Computed values

Formula & Space group & Case & Theory & Incompressibility [GPa] \\
\hline
B₄CO₄ & I4̄, no. 82 & - & DFT (PBEsol) & 258 \\
BPt₂ & Pnnm, no. 58 & - & PET-MAD-S 1.6 (machine-learned potential) & 213 \\
Al₂B₂GaSb₅ & R3m, no. 160 & - & PET-MAD-S 1.6 (machine-learned potential) & 63 \\
AlCuS₄Sn & I4̄, no. 82 & - & DFT (PBEsol) & 42 \\
CuLiMgSe₄Sn & I4̄, no. 82 & - & PET-OMAD-S (machine-learned potential) & 44 \\
Sc3InAl2N6 & P3m1 & - & DFT (PBEsol) & 218 \\
InSiZr₆ & Pm3̄, no. 200 & - & DFT (PBEsol) & 111 \\
Sc2Au2CdCu & I4/mmm & - & PET-MAD-S 1.6 (machine-learned potential) & 101 \\
BaSr2CaS4 & Cmmm & - & SevenNet-l3i5 (machine-learned potential) & 48 \\
AgAu₂CaZn₂ & P3̄m1, no. 164 & - & BEEF-vdW & 58 \\
YScB4 & Pmma & 2 + 2 superlattice & DFT (PBEsol) & 184 \\
CdS₄Sr₃ & Pm3̄m, no. 221 & - & SevenNet-l3i5+D3(BJ) (machine-learned potential) & 56 \\
CsLiS & P4/nmm, no. 129 & - & DFT (PBEsol) & 22 \\
AgCu₂Sn & P4mm, no. 99 & - & hybrid DFT (HSE06) & 85 \\
Ga₂GeSnSr₃ & Imm2, no. 44 & - & SevenNet-l3i5 (machine-learned potential) & 35 \\
AsGePZn & R3m, no. 160 & - & DFT (PBEsol) & 70 \\